At the r2SCAN+rVV10 level, a C atom (in a molecule with no bond to the surface; bonded to 3 H and S) of intact adsorbed MeSO3H on am-HfO2 with a surface OH concentration of 6.7 per nm² (coverage 0.84 per nm²) (remark: one small patch, and a learned potential made the glass; at best metastable, as a reacted form is lower) shows a bond length C-H of 1.09 Å, a bond length C-S of 1.77 Å and a height above the adsorbate-free surface's top heavy atom of 0.1 Å.
According to r2SCAN+rVV10, a C atom (in C10H8Mg; bonded to H and 2 C, and to 3 Ta of the surface) of reacted MgCp2 (split into C10H8Mg (on Ta) and 2 × H (on Ta)) on bare (110)-oriented tantalum surface (coverage 0.81 per nm²) (remark: other products may be lower) has a bond length C-H of 1.17 Å, a shortest bond length C-C of 1.49 Å, a longest bond length C-C of 1.50 Å, a shortest bond length C-Ta (to the surface) of 2.35 Å, a longest bond length C-Ta (to the surface) of 2.58 Å and a height above the adsorbate-free surface's top heavy atom of 1.8 Å.